DFT results

Calculations on diffusion of interstitial F in ruthenium monoaluminide (Pm-3m) (p(F2) = 1 bar, dilute-solution approximation, compound formation neglected) with r²SCAN + harmonic transition-state theory (remark: not checked against measurements; rough, as the barrier is comparable to kT) yield a log10 permeability in atoms/(m·s) at 100 °C of 4.6, a log10 permeability in atoms/(m·s) at 400 °C of 10.6 and a log10 permeability in atoms/(m·s) at 800 °C of 13.4.
Calculations on Cl migration by the interstitial mechanism in Rh (Fm-3m) (under 1 bar each of HCl and H2, as if the solution stayed dilute and no compound formed) with RPBE + harmonic transition-state theory on rescaled r²SCAN geometries and vibrations (remark: not checked against measurements; the small cell strains the interstitial, raising its energy; the small cell strains the saddle, raising its energy) yield a log10 permeability in atoms/(m·s) at 100 °C of -84.1, a log10 permeability in atoms/(m·s) at 400 °C of -39.0 and a log10 permeability in atoms/(m·s) at 800 °C of -18.0.
Calculations on diffusion of interstitial N in gold dialuminide (Fm-3m) (p(N2) = 1 bar, dilute-solution approximation, compound formation neglected) with RPBE + harmonic transition-state theory on rescaled r²SCAN geometries and vibrations (remark: not checked against measurements) yield a log10 permeability in atoms/(m·s) at 100 °C of -8.9, a log10 permeability in atoms/(m·s) at 400 °C of 3.2 and a log10 permeability in atoms/(m·s) at 800 °C of 8.9.
With PBEsol + harmonic transition-state theory on rescaled r²SCAN geometries and vibrations, we obtain for H migration by the interstitial mechanism in Ni2Si (Pnma) (no tunneling, in the fastest direction, along [010], under 1 bar of H2, as if the solution stayed dilute and no compound formed) (remark: not checked against measurements; reaching this path from the most stable site may cost more) a log10 permeability in atoms/(m·s) at 100 °C of 2.5, a log10 permeability in atoms/(m·s) at 400 °C of 10.1 and a log10 permeability in atoms/(m·s) at 800 °C of 13.6.
With RPBE + harmonic transition-state theory on rescaled r²SCAN geometries and vibrations, we obtain for He migration by the interstitial mechanism in Al3Sc (Pm-3m) (under 1 bar of He, as if the solution stayed dilute and no compound formed) (remark: not checked against measurements) a log10 permeability in atoms/(m·s) at 100 °C of -37.1, a log10 permeability in atoms/(m·s) at 400 °C of -13.2 and a log10 permeability in atoms/(m·s) at 800 °C of -2.1.
With RPBE + harmonic transition-state theory on rescaled r²SCAN geometries and vibrations, we obtain for diffusion of interstitial P in molybdenum (Im-3m) (p(P2) = 1 bar, dilute-solution approximation, compound formation neglected) (remark: not checked against measurements; the barrier differs much at the rougher settings that chose the path) a log10 permeability in atoms/(m·s) at 100 °C of -27.9, a log10 permeability in atoms/(m·s) at 400 °C of -7.9 and a log10 permeability in atoms/(m·s) at 800 °C of 1.4.
Calculations on H migration by the interstitial mechanism in TaC (Fm-3m) (no tunneling, under 1 bar of H2, as if the solution stayed dilute and no compound formed) with PBEsol + harmonic transition-state theory on rescaled r²SCAN geometries and vibrations (remark: not checked against measurements) yield a log10 permeability in atoms/(m·s) at 100 °C of -11.9, a log10 permeability in atoms/(m·s) at 400 °C of 2.0 and a log10 permeability in atoms/(m·s) at 800 °C of 8.5.
Calculations on diffusion of interstitial N in dipalladium silicide (P-62m) (along [001], where transport is fastest, 1 bar N2 atmosphere, treated as an ideal dilute solution without compound formation) with r²SCAN + harmonic transition-state theory (remark: not checked against measurements; one saddle of the network is mostly a move of host atoms, with an assumed prefactor) yield a log10 permeability in atoms/(m·s) at 100 °C of -23.3, a log10 permeability in atoms/(m·s) at 400 °C of -5.1 and a log10 permeability in atoms/(m·s) at 800 °C of 3.4.
With PBEsol + harmonic transition-state theory on rescaled r²SCAN geometries and vibrations, we obtain for diffusion of interstitial I in iridium (Fm-3m) (kick-out path with I replacing Ir, in 1 bar I2, treated as a dilute solid solution with no compound precipitation) (remark: not checked against measurements; the small cell strains the interstitial, raising its energy; the small cell strains the saddle, raising its energy) a log10 permeability in atoms/(m·s) at 100 °C of -177.2, a log10 permeability in atoms/(m·s) at 400 °C of -90.4 and a log10 permeability in atoms/(m·s) at 800 °C of -50.2.
With r²SCAN+rVV10 + harmonic transition-state theory on rescaled r²SCAN geometries and vibrations, we obtain for H migration by the interstitial mechanism in V (Im-3m) (no tunneling, under 1 bar of H2, as if the solution stayed dilute and no compound formed) (remark: the same calculation in r2SCAN missed its lab check on activation energies; run without spin, though r2SCAN would give the crystal moments; rough, as the barrier is comparable to kT; beyond the dilute limit, so only a formal value) a log10 permeability in atoms/(m·s) at 100 °C of 24.1, a log10 permeability in atoms/(m·s) at 400 °C of 21.9 and a log10 permeability in atoms/(m·s) at 800 °C of 20.9.
Calculations on diffusion of interstitial P in wolfram (Im-3m) (p(P2) = 1 bar, dilute-solution approximation, compound formation neglected) with r²SCAN+rVV10 + harmonic transition-state theory on rescaled r²SCAN geometries and vibrations (remark: not checked against measurements; the barrier differs much at the rougher settings that chose the path) yield a log10 permeability in atoms/(m·s) at 100 °C of -53.7, a log10 permeability in atoms/(m·s) at 400 °C of -22.3 and a log10 permeability in atoms/(m·s) at 800 °C of -7.7.
Calculations on diffusion of interstitial S in nickel monosilicide (Pnma) (S on the Ni site with that atom kicked out in the ground state, along the fastest diffusion direction, [010], H2S and H2 at 1 bar each, assuming a dilute solution and no compound formation) with RPBE + harmonic transition-state theory on rescaled r²SCAN geometries and vibrations (remark: not checked against measurements; the small cell strains the saddle, raising its energy; the barrier within one plane is at rougher settings; one saddle of the network is mostly a move of host atoms, with an assumed prefactor; an unconverged hop may be higher; a lower path may have been missed) yield a log10 permeability in atoms/(m·s) at 100 °C of -46.4, a log10 permeability in atoms/(m·s) at 400 °C of -17.2 and a log10 permeability in atoms/(m·s) at 800 °C of -3.5.
Calculations on diffusion of interstitial Cl in tantalum(III) nitride (P-62m) (at rest Cl takes a site of N and pushes that atom out, in the fastest direction, nearly isotropic, under 1 bar each of HCl and H2, as if the solution stayed dilute and no compound formed) with PBEsol + harmonic transition-state theory on rescaled r²SCAN geometries and vibrations (remark: not checked against measurements; the small cell strains the interstitial, raising its energy; the small cell strains the saddle, raising its energy; one saddle of the network is mostly a move of host atoms, with an assumed prefactor; a lower path may have been missed) yield a log10 permeability in atoms/(m·s) at 100 °C of -133.9, a log10 permeability in atoms/(m·s) at 400 °C of -66.5 and a log10 permeability in atoms/(m·s) at 800 °C of -35.2.
With r²SCAN + harmonic transition-state theory, we obtain for diffusion of interstitial F in OsAl (Pm-3m) (p(HF) = p(H2) = 1 bar, assuming a dilute solution and no compound formation) (remark: not checked against measurements) a log10 permeability in atoms/(m·s) at 100 °C of -41.0, a log10 permeability in atoms/(m·s) at 400 °C of -14.7 and a log10 permeability in atoms/(m·s) at 800 °C of -2.5.
With PBEsol + harmonic transition-state theory on rescaled r²SCAN geometries and vibrations, we obtain for diffusion of interstitial C in titanium trialuminide (I4/mmm) (along the fastest axis, almost isotropic, CH4 and H2 partial pressures of 1 bar each, dilute-solution approximation, compound formation neglected) (remark: not checked against measurements; beyond the dilute limit, so only a formal value) a log10 permeability in atoms/(m·s) at 800 °C of 12.3.
Calculations on O migration by the interstitial mechanism in Ta2N (P-31m) (in the fastest direction, within the (001) plane, under 1 bar of O2, as if the solution stayed dilute and no compound formed) with RPBE + harmonic transition-state theory on rescaled r²SCAN geometries and vibrations (remark: not checked against measurements; beyond the dilute limit, so only a formal value) yield a log10 permeability in atoms/(m·s) at 100 °C of 15.9, a log10 permeability in atoms/(m·s) at 400 °C of 16.5 and a log10 permeability in atoms/(m·s) at 800 °C of 16.8.
With r²SCAN + harmonic transition-state theory, we obtain for diffusion of interstitial O in tungsten monocarbide (P-6m2) (along [001], where transport is fastest, 1 bar O2 atmosphere, treated as an ideal dilute solution without compound formation) (remark: not checked against measurements; a lower path may have been missed) a log10 permeability in atoms/(m·s) at 100 °C of -48.7, a log10 permeability in atoms/(m·s) at 400 °C of -18.9 and a log10 permeability in atoms/(m·s) at 800 °C of -5.0.
With r²SCAN+rVV10 + harmonic transition-state theory on rescaled r²SCAN geometries and vibrations, we obtain for He migration by the interstitial mechanism in TiSi2 (Fddd) (with a the shortest axis and c the longest, in the fastest direction, along [001], under 1 bar of He, as if the solution stayed dilute and no compound formed) (remark: not checked against measurements) a log10 permeability in atoms/(m·s) at 100 °C of -41.2, a log10 permeability in atoms/(m·s) at 400 °C of -15.5 and a log10 permeability in atoms/(m·s) at 800 °C of -3.5.
With r²SCAN + harmonic transition-state theory, we obtain for diffusion of interstitial N in IrAl (Pm-3m) (p(NH3) = p(H2) = 1 bar, assuming a dilute solution and no compound formation) (remark: not checked against measurements; the real crystal is probably full of vacancies, unlike this ideal one) a log10 permeability in atoms/(m·s) at 100 °C of -37.8, a log10 permeability in atoms/(m·s) at 400 °C of -10.2 and a log10 permeability in atoms/(m·s) at 800 °C of 2.9.
Calculations on diffusion of interstitial N in columbium (Im-3m) (p(N2) = 1 bar, dilute-solution approximation, compound formation neglected) with r²SCAN + harmonic transition-state theory (remark: this method missed its lab check on diffusivities; beyond the dilute limit, so only a formal value) yield a log10 permeability in atoms/(m·s) at 100 °C of 37.1, a log10 permeability in atoms/(m·s) at 400 °C of 28.6 and a log10 permeability in atoms/(m·s) at 800 °C of 24.8.
Calculations on diffusion of interstitial H in vanadium aluminium carbide (P6_3/mmc) (tunneling neglected, fastest direction, which lies in the (001) plane, at 1 bar H2, assuming a dilute solution and no compound formation) with r²SCAN + harmonic transition-state theory (remark: not checked against measurements) yield a log10 permeability in atoms/(m·s) at 100 °C of 9.0, a log10 permeability in atoms/(m·s) at 400 °C of 13.4 and a log10 permeability in atoms/(m·s) at 800 °C of 15.5.
Calculations on diffusion of interstitial S in cobalt monoaluminide (Pm-3m) (p(H2S) = p(H2) = 1 bar, assuming a dilute solution and no compound formation) with r²SCAN + harmonic transition-state theory (remark: not checked against measurements; run without spin, though r2SCAN would give the crystal moments; the small cell strains the interstitial, raising its energy; the small cell strains the saddle, raising its energy) yield a log10 permeability in atoms/(m·s) at 100 °C of -71.8, a log10 permeability in atoms/(m·s) at 400 °C of -31.0 and a log10 permeability in atoms/(m·s) at 800 °C of -11.9.
Calculations on diffusion of interstitial H in molybdenum hemicarbide (Pbcn) (w/o tunneling, ∥ [001] (fastest axis), P_H2 = 1 bar, hypothetical dilute solid solution with no compound formed) with r²SCAN + harmonic transition-state theory (remark: not checked against measurements) yield a log10 permeability in atoms/(m·s) at 100 °C of 8.5, a log10 permeability in atoms/(m·s) at 400 °C of 13.2 and a log10 permeability in atoms/(m·s) at 800 °C of 15.4.
Calculations on Br migration by the interstitial mechanism in NiAl (Pm-3m) (under 1 bar of Br2, as if the solution stayed dilute and no compound formed) with RPBE + harmonic transition-state theory on rescaled r²SCAN geometries and vibrations (remark: not checked against measurements; the small cell strains the interstitial, raising its energy; the small cell strains the saddle, raising its energy) yield a log10 permeability in atoms/(m·s) at 100 °C of -85.7, a log10 permeability in atoms/(m·s) at 400 °C of -39.7 and a log10 permeability in atoms/(m·s) at 800 °C of -18.3.
With PBEsol + harmonic transition-state theory on rescaled r²SCAN geometries and vibrations, we obtain for diffusion of interstitial O in niobium trialuminide (I4/mmm) (direction of maximum diffusivity, lying in (001), in 1 bar H2O + 1 bar H2, extrapolated from the dilute limit ignoring compound formation) (remark: not checked against measurements) a log10 permeability in atoms/(m·s) at 100 °C of 0.8, a log10 permeability in atoms/(m·s) at 400 °C of 9.6 and a log10 permeability in atoms/(m·s) at 800 °C of 13.7.
Calculations on diffusion of interstitial F in dititanium nitride (P4_2/mnm) (along [001], where transport is fastest, 1 bar F2 atmosphere, treated as an ideal dilute solution without compound formation) with PBEsol + harmonic transition-state theory on rescaled r²SCAN geometries and vibrations (remark: not checked against measurements; beyond the dilute limit, so only a formal value) yield a log10 permeability in atoms/(m·s) at 100 °C of 49.1, a log10 permeability in atoms/(m·s) at 400 °C of 35.0 and a log10 permeability in atoms/(m·s) at 800 °C of 28.6.
Calculations on H migration by the interstitial mechanism in TiB2 (P6/mmm) (no tunneling, in the fastest direction, within the (001) plane, under 1 bar of H2, as if the solution stayed dilute and no compound formed) with RPBE + harmonic transition-state theory on rescaled r²SCAN geometries and vibrations (remark: not checked against measurements) yield a log10 permeability in atoms/(m·s) at 100 °C of -10.5, a log10 permeability in atoms/(m·s) at 400 °C of 2.5 and a log10 permeability in atoms/(m·s) at 800 °C of 8.5.
Calculations on diffusion of interstitial O in titanium monosilicide (Pnma) (along [010], where transport is fastest, 1 bar O2 atmosphere, treated as an ideal dilute solution without compound formation) with PBEsol + harmonic transition-state theory on rescaled r²SCAN geometries and vibrations (remark: not checked against measurements; beyond the dilute limit, so only a formal value) yield a log10 permeability in atoms/(m·s) at 100 °C of 25.1, a log10 permeability in atoms/(m·s) at 400 °C of 21.7 and a log10 permeability in atoms/(m·s) at 800 °C of 20.2.
Calculations on diffusion of interstitial F in tantalum disilicide (P6_222) (along the fastest axis, almost isotropic, HF and H2 partial pressures of 1 bar each, dilute-solution approximation, compound formation neglected) with r²SCAN + harmonic transition-state theory (remark: not checked against measurements) yield a log10 permeability in atoms/(m·s) at 100 °C of -40.1, a log10 permeability in atoms/(m·s) at 400 °C of -14.4 and a log10 permeability in atoms/(m·s) at 800 °C of -2.3.
Calculations on O migration by the interstitial mechanism in Au (Fm-3m) (under 1 bar each of H2O and H2, as if the solution stayed dilute and no compound formed) with r²SCAN + harmonic transition-state theory (remark: this method missed its lab check on diffusivities) yield a log10 permeability in atoms/(m·s) at 100 °C of -33.6, a log10 permeability in atoms/(m·s) at 400 °C of -9.4 and a log10 permeability in atoms/(m·s) at 800 °C of 2.1.
With r²SCAN + harmonic transition-state theory, we obtain for diffusion of interstitial H in Ti2CN (I4_1/amd) (w/o tunneling, ∥ [001] (fastest axis), P_H2 = 1 bar, hypothetical dilute solid solution with no compound formed) (remark: not checked against measurements) a log10 permeability in atoms/(m·s) at 100 °C of -10.7, a log10 permeability in atoms/(m·s) at 400 °C of 2.7 and a log10 permeability in atoms/(m·s) at 800 °C of 8.9.
With RPBE + harmonic transition-state theory on rescaled r²SCAN geometries and vibrations, we obtain for diffusion of interstitial Cl in platinum dialuminide (Fm-3m) (p(Cl2) = 1 bar, dilute-solution approximation, compound formation neglected) (remark: not checked against measurements; a lower, broken-up form of the interstitial isn't counted; an unconverged hop may be higher; the barrier differs much at the rougher settings that chose the path) a log10 permeability in atoms/(m·s) at 100 °C of -19.4, a log10 permeability in atoms/(m·s) at 400 °C of -2.6 and a log10 permeability in atoms/(m·s) at 800 °C of 5.2.